First-principles data

When a neutral phosphorus-on-arsenic antisite defect (PAs) (next to 2 Nb and 4 Ta) in TaNbAsP (P1) (24-atom cell, from the pure elements) is calculated with DFT (PBEsol), the defect formation energy is -0.77 eV.
We ran DFT (PBEsol) on a RbK5As2(11-20) slab (P3m1) (11.5 Å film) and found that its IP is 2.37 eV.
We ran r2SCAN+rVV10 on a two-dimensional (2D) nanosheet of Mo2SeTe3 (P2/m) (4 layers) and found that its hole effective mass m_h* harmonically averaged over directions is 2.082 m0.
We ran r2SCAN+SOC on AgCu2 (I4/mmm) (remark: doubtful: it includes the strain energy of another functional's geometry) and found that its ΔE_f is 0.09 eV per atom.
When a monoclinic wolframite-type cupric tungstate(010) slab (11.0 Å film) is calculated with DFT (PBEsol) (remark: not the ground state; doubtful: two programs disagree under PBEsol), the magnetic moment is 0.16 μ_B/atom.
Experimentally, BaSnO3 (Pm-3m) has an ionisation energy of 7.01 eV. When a barium metastannate(11-20) slab (R-3) (8.5 Å film) is calculated with HSE12, the IP is 6.72 eV.
When a neutral vacancy on the niobium sublattice (VNb) (next to 3 Mo, 6 Nb, 1 Ta and 4 W) in TaNb3W3Mo (R3m) (32-atom cell, from the pure elements) is calculated with DFT (PBEsol), the defect formation energy is 3.97 eV.
We ran MACE-MPA-0 (machine-learned potential) on ScIn2N3 (P-3m1) (remark: without LO-TO splitting) and found that its ω_max(Γ) is 535 1/cm.
We ran r2SCAN meta-GGA on a neutral vacancy on the tellurium sublattice (VTe) (site 3 of 6) in Mg3Cd2HgTe6 (Cm) (36-atom cell, from the pure elements) and found that its defect formation energy is 2.08 eV.
We ran r2SCAN meta-GGA on a HfNb2IrO8(100) slab (Cmmm) (10.2 Å film) and found that its density of states within about 0.2 eV of the Fermi energy is 0.389 states/eV per atom.
We ran BEEF-vdW on a neutral vacancy on the antimony sublattice (VSb) in In4PAsSb2 (I-42m) (32-atom cell, from the pure elements) (remark: doubtful: it includes the strain energy of another functional's geometry) and found that its defect formation energy is 1.52 eV.
When a two-dimensional (2D) nanosheet of WSnS4 (Pmmn) (3 layers) is calculated with vdW-DF3-opt1, the density of states within about 0.2 eV of the Fermi energy is 0.333 states/eV per atom.
We ran HSE06 hybrid DFT on a neutral Ni-on-Pt antisite in HfPtNiZn (I-4m2) (32-atom cell, from the pure elements) (remark: doubtful: it includes the strain energy of another functional's geometry) and found that its defect formation energy is 1.54 eV.
When a germanium-on-silicon substitution (GeSi) (10-fold site) in Y5Si3 (Fmmm) (1 in 12) is calculated with optB88-vdW, the density of states within about 0.4 eV of the Fermi energy is 1.098 states/eV per atom.
We ran r2SCAN+D3(BJ) on a germanium-on-indium substitution (GeIn) (site 4 of 8) in In4TeSe2S (Pm) (1 in 16) and found that its ΔE_sub is 1.84 eV.
We ran r2SCAN+D3(BJ) on a vanadium-on-tin substitution (next to 4 S and 2 Se) in Nb2Sn3S6Se4 (P1) (1 in 6) (remark: doubtful: the moment doesn't fit the electron count, so bands are partly filled on this k-mesh) and found that its calculated ε(lowest unoccupied) − ε(highest occupied) is 0.000 eV.